With DFT-PBE, we obtain for the (100) surface of GaAl2As3 [Imm2] (4.0 Å film) an electron affinity χ of 3.7 eV. Calculations on monoclinic In₃Ga₂AsSb₄ [No. 8] with PET-MAD-S 1.6 (machine-learned potential) yield a bulk modulus of 46 GPa. With PBE+D4, we obtain for rhombohedral ordered InTe₀.₅Se₀.₅ [No. 160] a C44 of 11.80 GPa and a ν (Hill average) of 0.264. Calculations on a (110)-oriented film of InP (indium phosphide) (thickness ≈ 8 Å, Sb substituted for the outermost P) with DFT (LDA) yield an E_vac − E_VBM of 4.4 eV.